{"formula": "AgAuAl2O4", "sg": "P-6m2", "xc": "PBEsol", "static dielectric constant κ": 11.8}
{"formula": "Cr3Ta4", "sg": "Cmmm", "case": "point defect Nb_{Ta} (15-fold site), 1 in 16", "xc": "OFR2", "electronic DOS in a window of about ±0.4 eV centered on the Fermi energy [states/eV per atom]": 0.845}
{"formula": "PdNb6Ta5 (001)", "sg": "Immm", "case": "20.6 Å film", "xc": "r2SCAN", "nearest-neighbor distance averaged over all atoms [Å]": 2.778, "film thickness (nucleus to nucleus) [Å]": 18.29, "minimum interatomic distance [Å]": 2.724}
{"formula": "PtSnHfS6", "sg": "Cm", "xc": "r2SCAN+D3(BJ)", "avg. distance from Sn to its 6 NNs [Å]": 2.554, "avg. distance from Hf to its 6 NNs [Å]": 2.543}
{"formula": "Sn4CdSe5", "sg": "I4/m", "xc": "sX-LDA", "remark": "doubtful: the cell's symmetry or starting geometry may have kept it from a lower structure", "theoretical minimum vertical band gap [eV]": 0.402}
{"formula": "NiIr3 (11-20)", "sg": "P-6m2", "case": "6.7 Å film", "xc": "r2SCAN", "work function φ [eV]": 4.90}
{"formula": "Cs4HBr3", "sg": "Cmmm", "case": "Te substituting for Br (site 1 of 2), 16.7% Te", "xc": "LDA", "total spin moment per cell [Bohr magnetons]": 1, "maximum site-projected spin moment [Bohr magnetons]": 0.481}
{"formula": "Pt2Sn2S7Te", "sg": "Cm", "case": "point defect Pt_{S}^0 (site 5 of 5), 24-atom cell", "xc": "B3LYP", "theoretical largest spacing between adjacent energy levels near the Fermi level [eV]": 1.808, "theoretical ε(lowest unoccupied) − ε(highest occupied) [eV]": 1.808}
{"formula": "tetragonal Mo3Gd2O12", "case": "point defect Cl_{O} (site 3 of 4), 1 in 24", "xc": "PBEsol+DMFT", "maximum dynamically screened moment of a d shell in the paramagnetic state [Bohr magnetons]": 0.842, "max. instantaneous d moment [Bohr magnetons]": 1.665}
{"formula": "Zn2Pd9W", "sg": "P4/mmm", "case": "point defect Ni_{Pd} (site 2 of 4), 1 in 36", "xc": "r2SCAN", "remark": "doubtful", "total spin moment per cell [Bohr magnetons]": 1.774}
{"formula": "NiRhLa2B2N2", "sg": "P-4m2", "case": "point defect Va_{N}^0, 32-atom cell, from the pure elements", "xc": "r2SCAN", "formation enthalpy [eV]": 3.37}
{"formula": "Ga2Pd6Sc", "sg": "C2/m", "xc": "r2SCAN+SOC", "electronic DOS in a window of about ±0.2 eV centered on the Fermi energy [states/eV per atom]": 0.389}
{"formula": "Ni2MoSi3", "sg": "R3m", "case": "point defect Re_{Mo}, 1 in 4", "xc": "BEEF-vdW", "electronic DOS in a window of about ±0.4 eV centered on the Fermi energy [states/eV per atom]": 0.494}
{"formula": "wurtzite AlP (11-20)", "sg": "P63mc", "case": "11.6 Å film", "experimental value": "bulk AlP (F-43m): band gap = 2.42 eV (298 K)", "xc": "HSE06@PBE", "theoretical E_gap [eV]": 2.64}
{"formula": "fluorite-type Al2Pt", "sg": "Fm-3m", "case": "point defect Ge_{Pt}, 1 in 16", "xc": "SG4", "electronic DOS in a window of about ±0.4 eV centered on the Fermi energy [states/eV per atom]": 0.365}
{"formula": "CaMg2PBi (11-20)", "sg": "P3m1", "case": "4.5 Å film", "xc": "HSE06", "nearest-neighbor distance averaged over all atoms [Å]": 2.649, "film thickness (nucleus to nucleus) [Å]": 3.286, "minimum interatomic distance [Å]": 2.507}